With optB86b-vdW on r2SCAN geometries, we obtain for manganese diffusing by the vacancy mechanism in hexagonal Si2Ta [P6222] (on the Ta sublattice, in a pair with one Ta vacancy) a magnetic moment of Mn at the transition state of 1.22 μ_B.